DFT results

Within r²SCAN, SrHfO3 (space group P4/mbm) (-1.5% uniaxial strain along [110]) is found to have an a of 5.700 Å, a length of lattice vector c of 4.152 Å, a calculated density of 7.733 g/cm^3, a ⟨dNN⟩ of 2.171 Å, a shortest Sr–neighbor distance in the first coordination shell of 2.618 Å and a longest Sr bond length in the first coordination shell of 2.850 Å. Measurements on unstrained SrHfO3 (perovskite) find a density of 7.74 g/cm³ (from unit-cell volume).
hexagonal TaSi₂ ((11-20) biaxial strain, ε = -2.25%) was studied in GGA-PBEsol, where its average DOS within approximately ±0.2 eV of the Fermi level equals 0.315 states/eV per atom, its E_strain equals 23.55 meV per atom and its average in-plane stress (tensile positive) equals -12.26 GPa.
Within optB88-vdW, ordered W₀.₂₅Mo₀.₇₅Se₂ (space group P-6m2, no. 187) (remark: doubtful: it includes the strain energy of another functional's geometry) is found to have a ΔHf of -0.62 eV/atom.
Ti₂ZrPb₃O₉ (space group Pmm2, no. 25) (-0.75% [100] uniaxial strain) was studied in MACE-MPA-0 (machine-learned potential) (remark: doubtful: it relaxed to a cell whose proportions differ from the given one's by over 8%), where its E_strain equals 0.273 meV per atom and its uniaxial stress (tension positive) equals -0.787 GPa.
Within GGA-PBE, ZnLi₆O₄ (space group P4₂/nmc, no. 137) is found to have an a of 6.569 Å, a length of lattice vector c of 4.680 Å, a calculated density of 2.813 g/cm^3 and a ⟨dNN⟩ of 1.941 Å.
delta-MoN (space group P6₃mc, no. 186) ((0001) biaxial strain, ε = +2.25%) was studied in SevenNet-l3i5 (machine-learned potential), where its E_strain equals 12.68 meV per atom and its average in-plane stress (tensile positive) equals 8.506 GPa.
Within GGA-PBE, TaGeSi (space group P3₂12, no. 153) ((11-20) biaxial strain, ε = +2%) is found to have a theoretical bandgap energy of 0.00 eV. When unstrained TaGeSi (phase not stated) is measured, the band gap is 0 eV (metallic, no gap).
ordered InSe₀.₇₅S₀.₂₅ (space group P-6m2, no. 187) was studied in rev-vdW-DF2, where its ΔHf equals -0.51 eV/atom.
Sn₃Ag₆Au₅ (space group P3m1, no. 156) was studied in GGA-PBEsol, where its V/N equals 18.6 Å3/atom.
SnZrHfSe₆ (space group P3m1, no. 156) was studied in HSE06@PBE, where its theoretical bandgap energy equals 1.18 eV.
ZrWN2 (space group P4/mmm) (at 1.5 GPa) was studied in GGA-PBEsol, where its average DOS within approximately ±0.2 eV of the Fermi level equals 0.500 states/eV per atom and its ⟨vF⟩ equals 6.290 10⁵ m/s.
A free-standing 2D crystal of Sn₂GeSe₆ (+1.5% in-plane biaxial strain) was studied in GGA-PBE, where its lowest optical-branch frequency at the BZ center (negative for an imaginary mode) equals 56.99 cm⁻¹.